crystalline Hf₃TaC₄ electrode on a-HfO₂, with 2 interfacial O atoms per nm² / r2SCAN (remark: a learned potential made the glass; this method failed its lab check) / effective work function 4.960 eV